Calculated properties

r²SCAN run on NbO6TiY [P2_1/m, no. 11] finished: net magnetization = 0.0 Bohr magnetons per atom
phonons alone in PBEsol, at 300 K run on Be3CuPtZn [R3m, no. 160] finished: electronic mean free path ℓ at T = 300 K = 8.7 nm
r²SCAN+rVV10, for the best-conducting or the mean polarisation run on BaIn3Mg [I-4m2, no. 119] finished: lowest plasmon resonance energy (max-conductivity or avg. polarization) = 10.66 eV
r²SCAN+rVV10 run on silver astatide [Fm-3m, no. 225] finished: volumetric mass density = 8.77 g/cc, energy relative to competing phases = 33 meV/atom